Computed values

Formula & Space group & Case & Theory & γ_surf [J/m^2] \\
\hline
CuZn2GaTe4 & I-4 & (100) surface & r2SCAN & 0.60 \\